Crystal, Symmetry, Functional, Result
CsNiF₅, Immm, r2SCAN+rVV10, ρ 4.43 g/cc; formation energy with respect to competing phases 61 meV/atom; cohesive energy Ec 3.59 eV per atom
BaCuSbSe3, Ama2, r2SCAN, formation energy per atom -0.97 eV per atom
TlSe-type thallium indium diselenide, -, derived from perturbation theory for the dielectric response (r2SCAN), largest principal refractive index 3.00; ⟨Z*⟩(In) 2.85 e
LiCdSb, Pnma, "r2SCAN+rVV10, averaged at 300 K", average effective mass of holes 0.38 m_e